Computed values

[LAK on r²SCAN geometries] a-InGaZnO4 (cooling rate 3 K/ps), O atom (bonded to 1 In, 1 Ga and 1 Zn; 2.78 Å from the defect) at an O vacancy (charge +2; the missing O was bonded to 2 In, 1 Ga and 1 Zn; nearest metals Zn at 2.0 Å, In at 2.4 Å, Ga at 2.6 Å, In at 2.8 Å and Zn at 3.2 Å) (remark: such values missed their lab check; a learned potential made the glass): ¹⁷O quadrupole coupling constant (C_Q) = 3.78 MHz